Calculated properties

MoRhCoCu (F-43m)
functional: r2SCAN-L
remark: not the ground state
N(E) within ~0.2 eV of E_F: 0.724 states/eV per atom
average Fermi velocity: 2.145 10⁵ m/s
spin polarization ratio near the Fermi energy: 70.92 %
largest on-site spin moment: 1.162 μB